Calculated properties

tungsten carbide [P-6m2, No. 187], Mn replacing C by r2SCAN meta-GGA → net Bader charge of manganese -0.25 e, atomic magnetic moment of manganese 0.0 μB, relaxation volume 9.3 Å3, d$_{min}$(Mn-C) 2.10 angstrom, d$_{min}$(Mn-W) 2.23 angstrom
a-SiO$_{2}$ with a surface OH coverage of 4.1 per nm², reaction [C2H3O2]* + MoF6 → F* + [C2H3O2]MoF5 at a full inhibitor layer of acetic acid (bound by AcOH + OH* → C2H3O2* + H2O; 3.4 per nm²), slab cell with a surface area of 1.45 nm² by HSE06-D3(BJ)//r²SCAN+rVV10 (remark: not checked against measurements; an unconfirmed saddle; one patch of a glass that a learned potential made; the slab has a lower form) → E$_{TS}$ relative to the separated reactants 1.15 eV, activation energy E$_{a}$ referenced to the adsorbed state 1.50 eV
wurtzite ZnO doped with 50% Mg on the cation sites, with the dopants aligned in continuous columns along the c axis, monodomain state, Zn$_{24}$Mg$_{24}$O$_{48}$ cell at its equilibrium lattice parameters by r²SCAN+rVV10 (remark: not checked against measurements) → piezoelectric tensor element e33 1.51 C m⁻², piezoelectric tensor element e31 -0.65 C m⁻², piezoelectric tensor element e15 -0.47 C m⁻², e$_{31}$,f -1.52 C m⁻²
isolated Br⁰–Cs⁰ atom pair, most stable electronic state found, E = 0 for the dissociated atoms by scalar-relativistic LDA (remark: not checked against measurements) → pair potential V(r) at r = 1.3 Å 79.13 eV, pair potential V(r) at r = 1.4 Å 54.71 eV, pair potential V(r) at r = 1.5 Å 37.76 eV, pair potential V(r) at r = 1.6 Å 26.10 eV, pair potential V(r) at r = 1.8 Å 11.80 eV, pair potential V(r) at r = 2 Å 3.887 eV